Simulation summary

Task: estimate the r2SCAN result for the Zr4HfCN4 (010) surface [Imm2] (4.6 Å slab).
Answer: surface energy 1.66 J/m²

Q: What does HSE06 give for the (010) surface of Au2Sn2Sb [Cmc21] (12.6 Å film) (remark: doubtful: it includes the strain energy of another functional's geometry)?
A: The surface energy is 0.47 J/m².